Simulation summary

formula  case  theory  remark  binding energy E<sub>b</sub> of the tantalum 4f7/2 level with respect to the Fermi energy after calibration to one experimental line [eV]
bare cubic TaN(100), distorted  surface Ta atom (bonded to H and 5 N; 0.5 Å below the adsorbate-free surface's top heavy atom) beside reacted HBr (split into Br (on Ta) and H (on Ta)), coverage 0.65 per nm²  PBEsol ΔSCF on r2SCAN+rVV10 geometries  its lab check passed, but had no case like this; the thin slab distorts; the surface is metastable, as it has a lower form; the slab is probably too thin, so it may be 0.4 eV off; its calibration, in a metal, may not carry over; other products may be lower  23.57